| compound | space group | system | functional | remark | result |
|---|---|---|---|---|---|
| Ca1 Pb1 Te2 | Fd-3m | - | r2SCAN+rVV10 | - | computed least direct gap 2.30 eV |
| O24 Ti7 Zr5 | Pc | interstitial fluorine (F(i)) | the study of a defect (r2SCAN, against HSE06's band edges) | - | defect's formation energy in mid-gap, under the growth that favours it 1.63 eV; interstitial's formation energy in mid-gap, from its element -1.17 eV |
| O12 Os2 Y5 | C2/m | - | r2SCAN | - | bulk modulus 174 GPa |
| Au2 Pd3 Sc1 | Cmmm | - | r2SCAN | - | net magnetic moment 0.0 μB per atom |
| Mo1 N2 Zr1 | P6_3/mmc | (10-15) facet | r2SCAN | - | surface energy 1.2 J/m² |
| Li1 O8 V3 Zn2 | C2/m | - | r2SCAN+rVV10 | - | net magnetic moment 0.0 μB per atom |
| aragonite calcium carbonate | - | - | an estimate of Ce³⁺'s light (r2SCAN+U ΔSCF and a learned potential's force constants, scaled to measurement) | - | estimated energy of Ce³⁺'s 5d-4f emission 3.36 eV |
| Al2 Pt5 Zn1 | Cmmm | - | r2SCAN+rVV10 | - | computed band gap 0.0 eV |
| YBiO3 | R3c | - | r2SCAN+rVV10 | - | bulk modulus 71 GPa |
| wurtzite gallium nitride | P6_3mc | - | derived from r2SCAN, and from the RPA on the lowest face (on RPBE's orbitals, with r2SCAN's relaxation) | - | Griffith toughness by the RPA 1.07 MPa √m |
| pyrochlore Sc2Si2O7 | Fd-3m | interstitial Cl | the study of a defect (r2SCAN, against HSE06's band edges) | - | defect's formation energy in mid-gap, under the growth that favours it 9.80 eV; interstitial's formation energy in mid-gap, from its element 8.60 eV |
| H3 La2 Sb1 | P-3m1 | - | HSE06 with spin-orbit coupling | - | computed band gap 1.1 eV |
| Ag1 F6 O2 S1 Sb1 | P2_1/c | - | r2SCAN | - | density 4.03 g/cm³; energy above competing phases 1 meV/atom; cohesive energy 3.67 eV/atom |
| Ge3 Te4 | R-3m | - | HSE06 | - | computed band gap 0.0 eV |
| Sb1 Ta3 | Pm-3n | (110) facet | r2SCAN | - | work function 4.3 eV |
| Al1 Ge2 O7 Sm1 | P2_1/c | - | HSE06 | 4f levels left out | computed least direct gap 5.70 eV; computed band gap with spin-orbit coupling 5.44 eV |
| CuGeSiP3 | Cm | - | LDA | - | net magnetic moment 0.0 μB per atom |
| C3 In2 N6 | R-3c | - | r2SCAN | - | density 3.75 g/cm³; energy above competing phases -2 meV/atom; cohesive energy 5.17 eV/atom |
| ordered Cd0.5Zn0.5O | R-3m | - | r2SCAN | - | net magnetic moment 0.0 μB per atom |
| Ca1 Pb3 Te4 | R-3m | - | r2SCAN+rVV10 | - | shear modulus 26 GPa; Young's modulus 65 GPa |
| Ge1 In5 | Cmmm | (010) facet | r2SCAN | - | surface energy 0.3 J/m² |
| MgZr2Be2 | P4/mbm | (201) surface | r2SCAN | - | surface energy 1.8 J/m² |
| Co1 Er1 Ga1 | Pnma | - | r2SCAN+rVV10 | - | density 9.50 g/cm³; energy above competing phases 11 meV/atom; states at Fermi level 0.62 per eV per atom |
| Ge6 Nb5 Ti5 | Amm2 | - | r2SCAN | - | formation energy -0.6 eV per atom |